{"formula": "CrB-type yttrium monosilicide", "sg": "Cmcm", "xc": "DFT (LDA)", "density of states within about 0.2 eV of the Fermi energy [states/eV per atom]": 0.547, "mean carrier speed at the Fermi energy [10⁵ m/s]": 4.241}
{"formula": "Au5Al", "sg": "R32", "xc": "DFT-PBEsol", "density of states within about 0.2 eV of the Fermi energy [states/eV per atom]": 0.330}